BAlAsN [P3m1] by PBEsol → directionally averaged hole effective mass (harmonic mean) 0.315 m0, Voigt–Reuss–Hill shear modulus 102.1 GPa, Hill-averaged Young's modulus 250.5 GPa, C11 335.1 GPa, C12 78.07 GPa
Pb3SnTi2O9 [P4/mmm] by r2SCAN (remark: doubtful) → directionally averaged hole effective mass (harmonic mean) 0.506 m0